First-principles data

At the r²SCAN+rVV10 level, oxygen-deficient tetragonal HfO2 (P42/nmc), 1.56% of O sites vacant with no charge compensation (in-plane lattice fixed to that of the (111)-oriented polar phase under +2% biaxial strain, own lowest-energy orientation, Hf32O63 supercell) (remark: not checked against measurements; the tetragonal cell is distorted, and is tetragonal only on average) shows a calculated bandgap (counting any defect levels) of 1.93 eV.
According to ωB97X-D3(BJ), gaseous MoO2Cl(OEt) (name: chloro(ethoxo)dioxomolybdenum) has an energy of zero-point vibrations of 2.158 eV.
At the rev-vdW-DF2 level, HF* → F* + H* on Al-terminated Al3Ti(110) (remark: not checked against measurements) shows a ΔrE for separately adsorbed species of -1.39 eV.
At the harmonic transition-state theory on optB88-vdW//rev-vdW-DF2 level, the reaction Rh(hfac)* + O* → Rh(CF3C(O)CC(CF3)O)* + OH* on Rh(211) (hfac: hexafluoroacetylacetonate) (remark: the same calculation in rev-vdW-DF2 missed its lab check on barriers) shows a log10 of the site-normalized forward rate constant in s⁻¹ at unit coverages, 200 °C of -7.0, a log10 of the site-normalized forward rate constant in s⁻¹ at unit coverages, 300 °C of -3.5, a log10 of the site-normalized forward rate constant in s⁻¹ at unit coverages, 400 °C of -1.0 and a log10(k_rev/s⁻¹) at 300 °C, per site at unit coverages of -4.7.
According to RPBE on r²SCAN geometries, manganese diffusion by exchange with a vacancy in NiAl in Pm-3m, #221 (Al-site substitutional–vacancy pair, vacancy also on the Al site) (remark: not checked against measurements) has an impurity–vacancy binding energy (positive if attractive) of 0.01 eV.
According to r2SCAN, an O atom (bonded to 1 In, 2 Ga and 1 Zn; to 1 In, 1 Ga and 1 Zn without the defect; 2.60 Å from the defect) at an O vacancy holding one H (charge +1; as H on metal; the missing O was bonded to 3 Ga; nearest metals Ga at 1.6 Å, Ga at 2.1 Å, Ga at 2.7 Å, Ga at 2.8 Å and In at 3.3 Å) in non-crystalline InGaZnO4 formed by cooling at 3 kelvin per picosecond (remark: not checked against measurements; a learned potential made the glass; includes a lasting rearrangement of the glass; without the cell's charged background, about 0.2 eV higher per unit of positive charge; with the core hole its sign may differ) has an O 1s binding energy shift in the initial-state approximation, relative to the O mean in the pristine film of 0.10 eV and an initial-state contribution to the O 1s binding energy shift, referenced to the same atom with no defect present of -0.07 eV.
At the r²SCAN+rVV10 level, one CO2 molecule in SiO2 (amorphous, low density) (solute at rest in its lowest-energy site in one amorphous cell, centred 2.85 Å from the nearest atom of the solute-free host, minimum solute–host separation r(C–O) = 2.86 Å) (remark: the glass is a bond-switching model) shows an ω_harm of the guest (7th highest mode, fixed host) of 80 cm⁻¹, an ω_harm of the guest (8th highest mode, fixed host) of 60 cm⁻¹ and an ω_harm of the guest (9th highest mode, fixed host) of 40 cm⁻¹.
At the scalar-relativistic Hartree-Fock level, an isolated neutral Cd–Sn atom pair (pair energy minus the sum of the isolated-atom energies, lowest state found) (remark: not checked against measurements) shows an interatomic potential energy U(r) at r = 0.8 Å of 681.8 eV, an interatomic potential energy U(r) at r = 0.9 Å of 431.3 eV, an interatomic potential energy U(r) at r = 1 Å of 281.7 eV, an interatomic potential energy U(r) at r = 1.1 Å of 186.7 eV, an interatomic potential energy U(r) at r = 1.2 Å of 120.6 eV and an interatomic potential energy U(r) at r = 1.3 Å of 78.39 eV.
At the r²SCAN-D4//ωB97X-D3(BJ) level, the gas-phase dissociative ionization e⁻ + ZnH(OMe) → ZnH + OCH3⁺ (rearranged) + 2 e⁻ (remark: not checked against measurements) shows a thermodynamic threshold (T = 0 K) of 10.93 eV.
At the r²SCAN+rVV10 level, wurtzite-type ZnO ((0001) layer biaxially strained by -3%) shows an effective coordination number around Zn of 4.0, an average bond length lav of Zn of 1.948 Å, an effective coordination number around O of 4.0 and an average bond length lav of O of 1.948 Å.
At the rev-vdW-DF2//r²SCAN+rVV10 level, the reaction aniline → NHPh* + H* (by N-H scission) on hexagonal-phase La2O3(0001) hydroxylated to 10.0 OH groups/nm² (slab cell with a surface area of 1.20 nm²) (remark: not checked against measurements; the product is barely a minimum; the slab has a lower form; the surface has many forms, and lower ones may exist) shows an energy change of reaction from isolated reactants to adsorbed products of -0.57 eV.
At the ωB97M-V//ωB97X-D3(BJ) level, gaseous ReO (name: rhenium monoxide) (remark: not checked against measurements) shows a vertical detachment energy (VDE) of the anion of 1.98 eV.
According to HSE06-D3(BJ)//r²SCAN+rVV10, the reaction O-H* + HfCp2Me2 → O-Hf(C5H5)Me2* + CpH (HfCp2Me2 = bis(cyclopentadienyl)dimethylhafnium) on amorphous Al2O3 with 7.2 OH per nm² (1.11 nm² cell) (remark: not checked against measurements; one patch of a glass that a learned potential made; the slab has a lower form) has an energy change of reaction from isolated reactants to adsorbed products of -1.42 eV, a ΔE_rxn (separated reactants → separated products) of -0.60 eV, an energy of the separated products relative to the separated reactants, with surface annealing of -0.81 eV and a desorption energy of the gaseous by-product of 0.82 eV.
At the PBEsol on r²SCAN geometries level, the intrinsic stacking fault on (111) in a random fcc Al0.833Zn0.167 alloy (without segregation) (remark: the same calculation in r2SCAN missed its lab check) shows an excess energy of the fault per unit area of 152 mJ/m².
At the r²SCAN+rVV10 level, CH4/β-Ga2O3(010) (clean surface) (adsorbed as the whole molecule, 0.73 per square nanometre) (remark: the surface is metastable, as it has a lower form) shows an energy of adsorption, negative when adsorption is favorable of -0.38 eV.
According to r²SCAN+rVV10, tetraisopropoxohafnium adsorbed on a full inhibitor layer of aniline (bound by aniline → C6H6N* + ½ H2; 2.0 per nm²), less one molecule per cell, on bare W(110) (1.48 nm² cell) has a closest O···W contact, O of the molecule to W of the surface of 2.14 Å, a closest Hf···W contact, Hf of the molecule to W of the surface of 2.76 Å, a Δz of the precursor's Hf from the undisturbed layer's top heavy atom, positive above it of 0.1 Å and a total Bader charge of the adsorbed molecule of -0.66 e.
According to transition-state theory on optB88-vdW//r²SCAN+rVV10, the reaction Ru(EtCp)(NC4H4) → Ru(NC4H4)* + EtCp* (Ru(EtCp)(NC4H4) = (ethylcyclopentadienyl)(pyrrolyl)ruthenium) on hydroxylated monoclinic ZrO2(-111) facet bearing 4.5 bridging OH groups per square nanometer (1.33 nm² surface unit cell, gas-phase pressure of 10 Pa) (remark: r2SCAN+rVV10 missed its lab check on sticking probabilities; with estimated vibrations) has a lg(k/s⁻¹) for the reaction starting from the adsorbed state, 250 °C of -13.2.
At the r2SCAN level, ZnO (P63mc) with Nb on 2.08% of the Zn sites (8.8×10²⁰ cm⁻³) (periodic array of neutral dopants, at the undoped r2SCAN lattice, site symmetry m, no spin-orbit coupling) (remark: not checked against measurements; another form is close in energy, and other methods may prefer it) shows a change in VBM energy due to doping, with the host atom cores as reference of -0.013 eV, a retained spectral weight at the valence band maximum (VBM) of 86 %, a percentage contribution of niobium to the valence band maximum (VBM) of 0.1 %, a VBM spin splitting (minority − majority) of 0.001 eV, a CBM energy of the doped crystal relative to the pristine CBM, after alignment at the host cores of -0.038 eV and a CBM spectral weight of 98 %.
According to r²SCAN on r²SCAN+rVV10 geometries, an F atom (bonded to Mo; one of 4 alike) of intact adsorbed MoF6 on Ir(111)-(2×2) with 0.25 ML of O in fcc sites (adsorbed at a surface density of 0.98 × 10¹⁴ per cm²) (remark: partly dissociated, with a bond stretched by over 18%; a bond of the surface opens) has a ground-state Bader charge of F of -0.55 e, a QTAIM charge of F in the presence of the core hole, including the hole's charge of 0.04 e, a ΔN_Bader of the adsorbate (core-hole state minus ground state, overestimates charge transfer) of 0.67 and a highest minus lowest initial-state F 1s core-level shift (CLS) among like atoms of 0.34 eV.
According to harmonic transition-state theory on r²SCAN+rVV10//rev-vdW-DF2, the reaction Ru(acac)2(CO)2* → Ru(CH3C(O)CHC(CH2)O)(acac)(CO)2* + H* on Ru(0001) precovered with 12.6 Si per nm² (1.59 nm² cell, acac: acetylacetonate) (remark: the same calculation in rev-vdW-DF2 missed its lab check on clean surfaces' barriers; the surface itself rearranges; an adsorbed state may be short-lived; the layer has a lower arrangement that the search missed; the barrier may be far too high, as the path may not begin at the reactant's lowest pose; the layer rearranges into a lower form than its reference; the search may have missed a lower arrangement of the layer; only an estimate, as no saddle converged; may be too fast, as any rise to the separated fragments isn't counted) has a log10 of the forward rate constant in s⁻¹ at 200 °C of 9.1, a log10 of the forward rate constant in s⁻¹ at 300 °C of 9.3 and a log10 of the forward rate constant in s⁻¹ at 400 °C of 9.4.
At the rev-vdW-DF2//r²SCAN+rVV10 level, MoOCl4 on clean Si(100)-p(2×2) with buckled dimers (coverage 0.85 per nm², reacted: split into MoOCl2 (on Si) and 2 × Cl (on Si), 2 Mo-Cl bonds opened) (remark: the same calculation in r2SCAN+rVV10 missed its lab check; other products may be lower) shows a reactive adsorption energy from the gas (negative if exothermic) of -4.74 eV.
At the scalar-relativistic LDA level, an isolated neutral Ca–Se atom pair (for the lowest-energy unrestricted determinant found) (remark: unlike r2SCAN's) shows a difference between the numbers of majority- and minority-spin electrons at 1.2 Å of 0.00.
At the harmonic transition-state theory on r²SCAN+rVV10//rev-vdW-DF2 level, H2_ads + Cl_ads -> HCl_ads + H_ads on CoSi(100) (mixed Co/Si-terminated) (remark: the same calculation in rev-vdW-DF2 missed its lab check on barriers; no saddle was found on the path; the slab's lower magnetic state isn't used) shows a log10 of the site-normalized forward rate constant in s⁻¹ at unit coverages, 200 °C of 0.6, a log10 of the site-normalized forward rate constant in s⁻¹ at unit coverages, 300 °C of 2.9, a log10 of the site-normalized forward rate constant in s⁻¹ at unit coverages, 400 °C of 4.6 and a log10(k_rev/s⁻¹) at 300 °C, per site at unit coverages of 13.1.
At the HSE06-D3(BJ)//r²SCAN+rVV10 level, RuO4 adsorbed on a-Si3N4 with 4.3 F/nm² and 4.3 NH/nm² (slab cell with a surface area of 1.16 nm²) (remark: not checked against measurements; one patch of a glass that a learned potential made; the slab has a lower form) shows an adsorption energy of the intact molecule, negative when bound of -0.63 eV.